Computed values

With HSE06 hybrid DFT, we obtain for triclinic ordered Si1.75Ge1.25P4 (space group P1) (remark: doubtful: it includes the strain energy of another functional's geometry) an energy of mixing from Si3P4 and Ge3P4 in the P31c structure of 1.936 meV/atom.